compound  space group  system  theory  result
ordered In0.2Sc0.8N  I4/m, #87  +0.75% equibiaxial strain in (001)  optB88-vdW  theoretical E_g (direct) 1.543 eV
SrCuSb  P63/mmc  -  r²SCAN+SOC  electronic DOS in a window of about ±0.2 eV centered on the Fermi energy 0.115 states/eV per atom